Simulation summary

formula & symmetry & functional & energy of formation [eV per atom] \\
\hline
MgBeZn2Te4 & P3m1 & r2SCAN & -0.61 \\
PbSbO2Cl & Cmcm & r2SCAN & -1.45 \\